DFT results

1. Si(001)-2x1 with a chemisorbed H layer, band of the Si-H stretch of SiH2 bonded to two Si (the lower in wavenumber of 2 such; one mode per cell) at the reacting site before the step H* + H* → H2(g) (with both atoms from the first of two neighbouring top atoms that aren't dimerised (SiH-H and GeH-H); each site atom also has an outer H), 2.4 nm² cell: PBEsol harmonic wavenumber 2082 cm-1
2. amorphous SiO2 with 4.1 OH per nm², band of the bend of OH bonded to Si (mixed with the Si-O stretch of OH bonded to Si; umbrella of SiH3 bonded to O; the 2nd highest in wavenumber of 3 such; one mode per cell) at the reacting site after the step O-H* + SiH3(NiPr2) → O-SiH3* + HNiPr2, 1.5 nm² cell: PBEsol (remark: such values missed their lab check in r2SCAN+rVV10; one small patch, and a learned potential made the glass; the product may have lower forms) harmonic wavenumber 988 cm-1